HSE06 on r²SCAN+rVV10 geometries gives an antiparallel SnSe2 homobilayer with the stacking sequence AbC AcB (vertical pressure P_z = 4 GPa, site labels in bottom-up order, uppercase anions) (remark: not checked against measurements) a highest valence-band energy minus the top-side vacuum energy, at 0.39 of the way from the Γ point to the K point of -6.409 eV, a share of the VBM partial charge density in layer 1 from the bottom of 51 %, a share of the VBM partial charge density in layer 2 from the bottom of 49 %, an E_CBM(M) − E_vac (top side) of -5.132 eV, a contribution of layer 1 from the bottom to the conduction band minimum of 32 % and a contribution of layer 2 from the bottom to the conduction band minimum of 68 %.
r²SCAN+rVV10 gives a parallel bilayer of InSe in AbbA BccB stacking (at +4% biaxial strain, sites lettered from the bottom, anions in capitals) (remark: not checked against measurements) a highest valence-band energy minus the top-side vacuum energy, at 0.15 of the way from the Γ point to the K point of -5.744 eV, a share of the VBM partial charge density in layer 1 from the bottom of 53 %, a share of the VBM partial charge density in layer 2 from the bottom of 47 %, a conduction band edge at Γ with respect to the vacuum level above the slab of -4.909 eV, a contribution of layer 1 from the bottom to the conduction band minimum of 46 % and a contribution of layer 2 from the bottom to the conduction band minimum of 54 %.
rev-vdW-DF2 with spin-orbit coupling gives an antiparallel bilayer of GaSe-type AlTe on InSe in AbbA CbbC stacking (stacking order: bottom → top, anions: uppercase, in-plane lattices: strained to match) (remark: not checked against measurements) a highest valence-band energy minus the top-side vacuum energy, at 0.15 of the way from the Γ point to the K point of -5.300 eV, a share of the VBM partial charge density in layer 1 from the bottom of 31 %, a share of the VBM partial charge density in layer 2 from the bottom of 69 %, a conduction band edge at Γ with respect to the vacuum level above the slab of -4.385 eV, a contribution of layer 1 from the bottom to the conduction band minimum of 82 % and a contribution of layer 2 from the bottom to the conduction band minimum of 18 %.
optB86b-vdW gives a 5-layer stack of WS2 in AbA CaC AbA BaB AbA stacking (stacking written from the bottom layer up, anion sites capitalized) (remark: not checked against measurements) a VBM energy with the top-side vacuum level set to zero of -5.349 eV and a conduction band edge with respect to the vacuum level above the slab of -4.245 eV.